DFT results

| Compound | System | Method | Remark | Total carbon spin population [electrons] | Total nitrogen spin population [electrons] | Total silicon spin population [electrons] |
|---|---|---|---|---|---|---|
| 4H-CSi | nitrogen–nitrogen defect pair (Nᵢ–Nᵢ), 4H, charge state -1, S = 1/2, approximately C1 symmetry | DD-PBE0 on HSE06 geometries | this charge is never the stable one | 0.39 | 0.43 | 0.19 |